Simulation summary

GW (G0W0@PBE) gives LaScAl2O6 (space group Imm2) a theoretical energy band gap of 6.03 eV.
PBE+U+SOC gives LiCuClBr (space group P3m1) a theoretical energy band gap of 2.67 eV.
GW (G0W0@PBE) gives In2GaAlO6 (space group P-6m2) (-2.25% biaxial strain in the (0001) plane) a theoretical energy band gap of 3.79 eV.
HSE06@PBE predicts that A-La2O3 (under biaxial strain of +2.25% in the (0001) plane, other dimensions fixed) has a theoretical energy band gap of 5.57 eV. As measured, unstrained La2O3 (P-3m1) has a band gap of 5.4 eV.
GW (G0W0@PBE) predicts that Sn2GeSiO8 (space group Cmmm) (uniaxial strain ∥ [001]: -1.2%) has a theoretical energy band gap of 3.32 eV.
LDA predicts that Mn3Ni3Sn2 (space group Pm) has a theoretical energy band gap of 0.00 eV.
HSE06@PBE predicts that Cs2SnBr3I3 (space group Fmm2) (biaxial ε_∥ = +1.2%, (100) plane) has a theoretical energy band gap of 1.33 eV. In the lab, unstrained Cs2SnBr3I3 (cubic, Fm-3m) shows a band gap of 1.43 eV.
PBE gives BaCdSb2 (space group I4/mmm) (keeping the BaMnSb2 lattice) a theoretical energy band gap of 0.00 eV.